{"compound": "Cu in place of one Ti atom 1.3 Å below the Al-terminated γ-TiAl(110) surface", "system": "indices of the four-atom cell", "method": "RPBE on rescaled rev-vdW-DF2 geometries", "remark": "the same calculation in rev-vdW-DF2 missed its lab check on pure metals", "Cu_Ti defect formation energy with chemical potentials from solid Cu and solid Ti [eV]": 0.52, "segregation energy relative to the equivalent site 4.2 Å below the surface (negative if this site is favored) [eV]": 0.03}